According to HSE06 on r2SCAN geometries, an In atom (bonded to 5 O; 3.79 Å from the defect) at an O vacancy holding two H (charge +2; as one H on metal and a hydroxyl; the missing O was bonded to 2 In and 1 Zn; nearest metals In at 2.0 Å, In at 2.3 Å, Zn at 2.7 Å, Ga at 3.4 Å and Ga at 3.6 Å) in amorphous InGaZnO4 (remark: such values missed their lab check, which had only other elements; a learned potential made the glass; the structure isn't a minimum in HSE06) has a quadrupole coupling C_Q of ¹¹⁵In of 226 MHz.